With derived from a search for surface states (r2SCAN), we obtain for Ag2GeS3 [Cmc21] a semilocal E$_{g}$(surface)/E$_{g}$(bulk) of 100 %. With derived from a search for surface states (r2SCAN), we obtain for BeGeP2 [I-42d] (remark: may differ on a face or cut of like energy) a semilocal E$_{g}$(surface)/E$_{g}$(bulk) of 62 %. Calculations on O$_{7}$Sr$_{3}$Zr$_{2}$ [I4/mmm, #139] with derived from a search for surface states (r2SCAN) yield a semilocal E$_{g}$(surface)/E$_{g}$(bulk) of 98 %. With derived from a search for surface states (r2SCAN), we obtain for Ag$_{3}$PS$_{4}$ [Pmn2$_{1}$, #31] (remark: may differ on a face or cut of like energy) a semilocal E$_{g}$(surface)/E$_{g}$(bulk) of 100 %. Calculations on In$_{6}$O$_{13}$Ra$_{4}$ [Iba2, #45] with derived from a search for surface states (r2SCAN) yield a semilocal E$_{g}$(surface)/E$_{g}$(bulk) of 93 %. With derived from a search for surface states (r2SCAN+rVV10), we obtain for Be2Sn2As3P [C2] (remark: may differ on a face or cut of like energy) a semilocal E$_{g}$(surface)/E$_{g}$(bulk) of 52 %. With derived from a search for surface states (r2SCAN), we obtain for Cd$_{2}$Te$_{3}$Zn [Cc, #9] (remark: may differ on a face or cut of like energy) a semilocal E$_{g}$(surface)/E$_{g}$(bulk) of 100 %. Calculations on kesterite-type Ag$_{2}$GeS$_{4}$Zn with derived from a search for surface states (r2SCAN) (remark: may differ on a face or cut of like energy; a learned potential puts a cut that couldn't be used 0.11 J/m² lower) yield a semilocal E$_{g}$(surface)/E$_{g}$(bulk) of 78 %. Calculations on Cu2MgSiTe4 [I-42m, tetragonal] with derived from a search for surface states (r2SCAN+rVV10) yield a semilocal E$_{g}$(surface)/E$_{g}$(bulk) of 97 %. With derived from a search for surface states (r2SCAN), we obtain for GeO$_{3}$Zn [Pnma, #62] (remark: may differ on a face or cut of like energy) a semilocal E$_{g}$(surface)/E$_{g}$(bulk) of 93 %. With derived from a search for surface states (r2SCAN), we obtain for scheelite-type CaMoO$_{4}$ a semilocal E$_{g}$(surface)/E$_{g}$(bulk) of 98 %. With derived from a search for surface states (r2SCAN), we obtain for Ga4AsP3 [P-43m] a semilocal E$_{g}$(surface)/E$_{g}$(bulk) of 79 %. With derived from a search for surface states (r2SCAN+rVV10), we obtain for Ag3BiTe3 [R-3] (remark: may differ on a face or cut of like energy; a narrow gap among heavy atoms, without spin-orbit coupling) a semilocal E$_{g}$(surface)/E$_{g}$(bulk) of 95 %. Calculations on SrUO4 [R-3m] with derived from a search for surface states (r2SCAN) yield a semilocal E$_{g}$(surface)/E$_{g}$(bulk) of 97 %. Calculations on scheelite-type LuO$_{4}$V with derived from a search for surface states (r2SCAN) yield a semilocal E$_{g}$(surface)/E$_{g}$(bulk) of 100 %. With derived from a search for surface states (r2SCAN), we obtain for double perovskite MgO$_{6}$Sr$_{2}$U (remark: may differ on a face or cut of like energy) a semilocal E$_{g}$(surface)/E$_{g}$(bulk) of 64 %. Calculations on orthorhombic CdP$_{2}$ with derived from a search for surface states (r2SCAN+rVV10) yield a semilocal E$_{g}$(surface)/E$_{g}$(bulk) of 100 %. Calculations on Hg$_{2}$Mg$_{3}$S$_{5}$ [I$\bar{4}$m2, #119] with derived from a search for surface states (r2SCAN+rVV10) yield a semilocal E$_{g}$(surface)/E$_{g}$(bulk) of 100 %.